{"formula": "cubic cadmium telluride", "case": "fluorine dopant on a tellurium site (F_Te), lowest-energy configuration for each charge state", "xc": "hybrid DFT (HSE06)", "remark": "a charge isn't stable at this strain; not checked against measurements", "ΔE^f (q = -1, EF = Ev, hydrostatic, ΔV/V0 = +1.5%) [meV]": 115, "formation energy shift for q = -1 at EF = EV under +2% in-plane biaxial strain on (001), energetically preferred orientation [meV]": -48}